Computed values

| crystal | case | theory | remark | Ir 4f7/2 core-level binding energy (CLBE, Fermi-level reference, aligned to one measured peak) [eV] | Ir 4f7/2 binding energy shift relative to the substrate peak [eV] | Ir 4f7/2 CLS in the initial-state approximation, relative to the substrate peak [eV] | Ir 4f7/2 core-level shift from the substrate line (final-state part only) [eV] |
|---|---|---|---|---|---|---|---|
| 0.25 ML O(fcc)/Ir(111)-(2×2) | surface Ir atom (bonded to 9 Ir, and to O of the adsorbate; 1.2 Å below the adsorbate-free surface's top heavy atom) beside intact adsorbed MoOCl4, coverage 0.98 per nm² | r²SCAN ΔSCF on r²SCAN+rVV10 geometries | its lab check passed, but had no case like this; at best metastable, as a reacted form is lower | 60.45 | -0.36 | -0.37 | 0.01 |